According to r²SCAN, Ho<sub>2</sub>ScHfRe<sub>6</sub>Os<sub>2</sub> (01-13) in P3m1, No. 156 has a γ<sub>surf</sub> of 2.7 J m⁻².